At the r²SCAN level, bulk diffusion of Al in Cu (remark: this method missed its lab check) shows an energy difference between substitutional Al and the most stable state of Al there of 0.00 eV and a ΔE(Al_Cu–V_Cu) vs. the lowest-energy Al configuration there of 1.13 eV.